Compound	Symmetry	System	Functional	Remark	Result
the reaction N2H4* → NH2NH* + H* on Ru(0001) precovered with 1.3 PhEt per nm²	-	1.59 nm² cell, PhEt: ethylbenzene	r²SCAN+rVV10//rev-vdW-DF2	the same calculation in rev-vdW-DF2 missed its lab check on clean surfaces' barriers	activation barrier relative to the adsorbed reactant 0.88 eV; Ea of the reverse step, with the products adsorbed apart as the reference 1.72 eV
ZrO₂	Pca2₁, no. 29	Ruᵢ	DD-RSH-CAM	a lower state may be missing; less sure for a partly filled d or f shell; this method missed its lab check	(+3/+4) thermodynamic transition level above the valence band edge 1.79 eV; (+3/+4) thermodynamic transition level below the conduction band edge 4.68 eV; (+2/+3) thermodynamic transition level above the valence band edge 2.45 eV; (+2/+3) thermodynamic transition level below the conduction band edge 4.01 eV; (0/+2) thermodynamic transition level above the valence band edge 4.42 eV; (0/+2) thermodynamic transition level below the conduction band edge 2.05 eV
near-interface Si vacancy at SiO₂ on Si(001) (model 3)	-	0.6 Å into the Si from interface 2, at a site bonded to 2 O + 2 Si	TASK	one site in one model; includes a wider rearrangement of the stack; not converged with the cell's size; the same calculation in HSE06 missed its lab check	effective correlation energy U (negative for negative-U behavior), charge state +1 1.80 eV; effective correlation energy U (negative for negative-U behavior), charge state 0 1.61 eV; effective correlation energy U (negative for negative-U behavior), charge state -1 -0.64 eV
3C-SiC	-	Mg_Si	HSE06	-	closest magnesium–carbon distance, charge state +1 2.13 Å; Mg displacement from the ideal lattice site, charge state +1 0.00 Å; closest magnesium–carbon distance, charge state 0 2.04 Å; Mg displacement from the ideal lattice site, charge state 0 0.02 Å; closest magnesium–carbon distance, charge state -1 2.06 Å; Mg displacement from the ideal lattice site, charge state -1 0.03 Å
interstitial-type H defect near the boundary of non-crystalline Al₂O₃ on non-crystalline InGa₃Zn₂O₈	-	0.1 Å into the amorphous InGa3Zn2O8 from interface 2, bonded to 1 O at charge +1, bonded to 1 Ga + 1 In at charge -1, Fermi level at the VBM of amorphous InGa3Zn2O8, against H2 molecules	HSE06	one site in one model; not checked against measurements	ΔHf (q = -1) 4.01 eV
wurtzite Al₀.₆₇Sc₀.₃₃N carrying Si on the cation sublattice at 8.33% site occupancy and C on the anion sublattice at 8.33% site occupancy	-	stress-free, one quasi-random Al28Sc16Si4C4N44 cell	LDA	-	longitudinal acoustic velocity along c (open circuit) 8.71 km s⁻¹
gas-phase dissociation SiMe(NCO)⁻ → Si(NCO) + CH3⁻	-	-	ωB97M-V//ωB97X-D3(BJ)	not checked against measurements	ΔE of dissociation at 0 K 3.88 eV
HF-induced Si–N bond rupture in SiH₂(NH₂)–NHSiH₃ (a model compound for polysilazane or hydrogen-rich nitride) in aqueous media	-	3 further explicit waters, etchant at 1 mol/L, associative path	LC-ωPBE-D3(BJ)/SMD//B3LYP-D4	this method missed its lab check; probably overstates the barrier, as another protonated group would leave first; ωB97M-V's Si-N barriers are far below those from measured etch rates	free energy of activation ΔG_act (25 °C, max. rise from reactants or any prior minimum) 58.4 kJ mol⁻¹; log10 of the pseudo-first-order Eyring rate constant per bond in s⁻¹ at 25 °C and 1 mol/L etchant 2.6
gas-phase reaction BMe2(hmds) → BMe2 + hmds	-	hmds: bis(trimethylsilyl)amido	PBE0-D3(BJ)	not checked against measurements	BDE at 298 K 516.1 kJ mol⁻¹; reaction entropy ΔSr (298 K, 1 bar) 235 J/(mol K)
Li₅Ni₃N₃	P6̄2m, no. 189	r2SCAN structure	r2SCAN	-	average carrier speed at the Fermi level 6.13 ×10⁵ m/s
amorphous In-Zn-O with In:Zn = 1:3	-	O atom (of those within 4 Å) whose 1s level changes most at an O vacancy (charge +2)	LAK with a full core hole on r²SCAN geometries	such values missed their lab check; a learned potential made the glass; some sites include a lasting rearrangement of the glass	onset energy E_onset of the O K absorption edge at 0.25 Mb (average of the 3 sites with a first coordination shell of 4 Zn, 1 eV broadening, calibrated against the measured ZnO peak) 531.30 eV; mean O K-edge centroid energy for 16 sites (528–548 eV window, 1 eV broadening, calibrated against the experimental ZnO peak) 538.44 eV; centre of gravity of the oxygen K-edge X-ray absorption from 528 to 548 eV, with 1 eV broadening and the energy scale set by the measured ZnO peak, smallest of 16 site values 537.94 eV; O K-edge NEXAFS centroid position over 528–548 eV, highest among 16 sites, after broadening by 1 eV and aligning to the peak measured for ZnO 538.84 eV; 1σ scatter in the centre of gravity of the oxygen K-edge absorption among 16 sites 0.25 eV; spectral centroid Ec of the O K-edge absorption over 528–548 eV at 1 eV broadening, calibrated using the measured ZnO peak and averaged over the 4 sites with 2 In + 2 Zn coordination 538.24 eV
H-covered 4H-SiC(0001)	-	neutral O atom on C's site, 0.98 nm² cell	HSE06-D3(BJ)//r²SCAN+rVV10	includes a rearrangement of the surface; its k-points omit Γ, so the gap may be too wide	calculated gap of the thin slab with its surface states (with O in the sixth atomic layer) 1.26 eV; highest occupied level of the slab (with O in the sixth atomic layer, relative to vacuum) -4.18 eV; lowest unoccupied level of the slab (with O in the sixth atomic layer, relative to vacuum) -2.92 eV
bare m-HfO₂(001) + 11.4 HCl(ads)/nm² in a rearranged geometry	-	reaction HCl(g) → HCl(surface, split or whole), 1.05 nm² cell	r²SCAN+rVV10	not checked against measurements; a rebuilt layer, which a real surface needn't reach	integral reaction energy at this coverage, averaged from zero coverage -1.32 eV; incremental reaction energy, averaged from 8.5 per nm² up to this coverage -0.77 eV
bare Cu(111)	-	trihydrido(trimethylamine)aluminium adsorbed, 0.88 nm² cell, gas at 10 Pa	transition-state theory on r²SCAN+rVV10	-	log10 θeq of the intact molecule at 250 °C, neglecting reactions 0.0
first intermediate in the aqueous cleavage of the Si-O bond of Si(OH)F2-OSiH3 (a cluster model of SiO2) by water (helped by H3PO4)	-	3 further explicit waters, etchant at 1 mol/L, associative path; at this point: adduct	ωB97M-V/SMD//B3LYP-D4	-	Wiberg index of the scissile Si–O bond to the leaving group 0.71; central Si atomic charge (IAO) 1.99 e; partial charge on the leaving oxygen from intrinsic atomic orbital analysis -1.03 e
B₂H₆ adsorbed on a bare RuAl(110) slab	-	coverage 1.00 per nm², reacted: split into B2H4 (on Ru) and 2 × H (on Ru), 3 B-H bonds opened	r²SCAN+rVV10	this method missed its lab check; other products may be lower	adsorption energy with surface reaction, referenced to the gas-phase molecule (exothermic negative) -3.38 eV
gaseous MgBr(NH2)	-	name: amidobromomagnesium	ωB97M-V without VV10//ωB97X-D3(BJ)	not checked against measurements	electronic contribution to the mean static polarizability 8.22 Å³
the sublimation Ga2(tBu)4(C2H4N)2(s) → Ga2(tBu)4(C2H4N)2(g) (C2H4N has SMILES [CH-]=NC)	-	molecular crystal, space group P21/c, 2 formula units per primitive cell	r²SCAN-D4//rev-vdW-DF2	the same calculation in rev-vdW-DF2 missed its lab check on differences between like compounds	ΔE_sub (static, no vibrations) 121.8 kJ mol⁻¹; approximate solid-to-gas enthalpy change at 298 K (static energy change − 2RT) 116.8 kJ mol⁻¹; D4 dispersion correction to the static sublimation energy 83.4 kJ mol⁻¹
reaction SnF₃Br(g) + e⁻ → SnF₂Br⁺(g) + F⁻(g) + e⁻	-	-	r²SCAN-D4//ωB97X-D3(BJ)	not checked against measurements	0 K thermochemical limit for the reaction 10.57 eV
the transition state of the gas-phase protolysis WH2Cp2 + CH3OH → WH2(CH3O)Cp + CpH	-	singlet path	ωB97X-D3(BJ)	-	imaginary frequency magnitude 1313 cm⁻¹; Hirshfeld fragment charge (first reactant) 0.03 e
substitutional Ru at a site 1.2 Å below the Rh(110) surface	-	-	rev-vdW-DF2	-	vertical offset of Ru above the highest atoms of the clean substrate -1.20 Å; displacement Δr of Ru from its nominal lattice site 0.00 Å; closest ruthenium–rhodium contact distance 2.59 Å; net Bader charge of Ru 0.23 e; maximum host-atom displacement 0.03 Å
gaseous La(NH2)	-	name: amidolanthanum	binary-encounter-Bethe (BEB) theory on Hartree-Fock orbitals with an ωB97M-V threshold	not checked against measurements; its ionization threshold is unsure; Hartree-Fock's electronic state may differ from DFT's	Maxwellian electron-impact ionization rate coefficient at Te = 2 eV 7.2e-15 m³/s; Maxwellian electron-impact ionization rate coefficient at Te = 3 eV 2.2e-14 m³/s; Maxwellian electron-impact ionization rate coefficient at Te = 5 eV 6.2e-14 m³/s; Maxwellian electron-impact ionization rate coefficient at Te = 10 eV 1.6e-13 m³/s
gaseous IrOBr⁺	-	doublet, cation of: bromooxoiridium	ωB97M-V//ωB97X-D3(BJ)	-	electronic energy of the S = 3/2 state relative to the S = 1/2 state 0.31 eV
a-InGaZnO (In:Ga:Zn = 4:2:3)	-	O atom (bonded to 1 Ga and 3 Zn; 3.93 Å from the defect) at an O vacancy holding two H (charge +2; as one H on metal and a hydroxyl; the missing O was bonded to 2 In and 2 Ga; nearest metals Ga at 1.8 Å, Ga at 2.2 Å, In at 2.4 Å, In at 2.5 Å and Zn at 3.5 Å)	HSE06 on r²SCAN geometries	such values missed their lab check; a learned potential made the glass	¹⁷O quadrupole coupling constant (C_Q) 4.43 MHz
amorphous Ga-Zn-O with Ga:Zn = 1:1	-	O atom (bonded to 3 Ga; 3.10 Å from the defect) at an O vacancy (charge +2; the missing O was bonded to 2 Ga and 1 Zn; nearest metals Zn at 2.7 Å, Ga at 2.7 Å, Ga at 3.1 Å, Zn at 3.7 Å and Ga at 3.8 Å)	r2SCAN	not checked against measurements; a learned potential made the glass; without the cell's charged background, about 0.2 eV higher per unit of positive charge; with the core hole its sign may differ	O 1s binding energy shift in the initial-state approximation, relative to the O mean in the pristine film 0.13 eV; initial-state O 1s core-level binding energy shift relative to the same atom in the defect-free structure -0.01 eV
CH3C(CH2)O adsorbed on Mo(110)	-	-	rev-vdW-DF2	-	nearest-neighbour C_ads–Mo_surf distance 2.30 Å; nearest-neighbour H_ads–Mo_surf distance 2.12 Å; nearest-neighbour O_ads–Mo_surf distance 2.13 Å; longest intra-adsorbate C-H bond length 1.14 Å; longest C–C bond in the adsorbed species 1.51 Å; C-O bond length of the adsorbed species 1.39 Å
elementary step acac* + NH₃* -> Hacac* + NH₂* on the Co(0001) surface	-	Hacac: acetylacetone (enol), acac: acetylacetonate	harmonic transition-state theory on optB88-vdW//rev-vdW-DF2	the same calculation in rev-vdW-DF2 missed its lab check on barriers	common logarithm of the rate constant of the forward reaction in s⁻¹ per site, at 200 °C and unit coverages 2.6; common logarithm of the rate constant of the forward reaction in s⁻¹ per site, at 300 °C and unit coverages 4.3; common logarithm of the rate constant of the forward reaction in s⁻¹ per site, at 400 °C and unit coverages 5.5; lg(k_rev/s⁻¹) at 300 °C, site-normalised, unit coverages 10.1
silylation channel of the gas-phase Nb(CH₃O)₅ + SiH₄ reaction leading to Nb(CH₃O)₄(SiH₃) + CH₃OH	-	-	transition-state theory with Eckart tunneling on r²SCAN-D4//ωB97X-D3(BJ)	not checked against measurements	log10 k_HPL at 100 °C (k in cm³/molecule/s) -30.1; log10 k_HPL at 200 °C (k in cm³/molecule/s) -26.6; log10 k_HPL at 300 °C (k in cm³/molecule/s) -24.2; log10 k_HPL at 400 °C (k in cm³/molecule/s) -22.5
gas-phase reaction ZnHEt → ZnEt + H	-	-	r²SCAN-D4//PBE0-D3(BJ)	-	BDE at 298 K 317.3 kJ mol⁻¹
substitutional H on the Se site in freestanding 1T-PtSe₂ monolayer	-	-	r²SCAN+rVV10 with spin–orbit coupling	such values missed their lab check	(0/+1) thermodynamic transition level above the valence band edge 0.19 eV; (0/+1) thermodynamic transition level below the conduction band edge 1.21 eV; CTL (+1/0) w.r.t. vacuum -5.56 eV; (−1/0) thermodynamic transition level above the valence band edge 1.04 eV; (−1/0) thermodynamic transition level below the conduction band edge 0.36 eV; CTL (0/-1) w.r.t. vacuum -4.72 eV
prereaction complex for gas-phase formation of WO(NH₂NH)Cl₃ and HCl from WOCl₄ and N₂H₄ by protonolysis	-	singlet	r²SCAN-D4//ωB97X-D3(BJ)	not checked against measurements	ΔH(298 K) relative to separated reactants -97.6 kJ mol⁻¹
the gas-phase ion-pair formation e⁻ + YEtCl2 → YCl2⁻ + C2H5⁺ + e⁻	-	-	r²SCAN-D4//ωB97X-D3(BJ)	not checked against measurements	0 K thermochemical limit for the reaction 9.73 eV